Computed values

compound, space group, case, functional, remark, total (electronic + ionic) dielectric constant
Sn3GeO8, P-4m2, "+2% biaxial strain in the (110) plane, other dimensions held", DFT (PBEsol), doubtful, 31.5